Simulation summary

rock salt zirconium carbide (#225) by DFT (PBEsol) → electronic density of states near the Fermi level (within about 0.2 eV) 0.154 states/eV per atom, average Fermi velocity 5.583 10⁵ m/s
GaPt2Sb (#31), (001)-plane biaxial strain: +2.4% by DFT (PBEsol) → electronic density of states near the Fermi level (within about 0.2 eV) 0.274 states/eV per atom, elastic strain energy 11.09 meV/atom, mean biaxial stress (tension positive) 4.051 GPa
hafnium nitride (#186) by revPBE → electronic density of states near the Fermi level (within about 0.2 eV) 0.663 states/eV per atom, average Fermi velocity 4.305 10⁵ m/s
ReS2TaTe2 (#187) by PBE+D3(BJ) → electronic density of states near the Fermi level (within about 0.2 eV) 0.603 states/eV per atom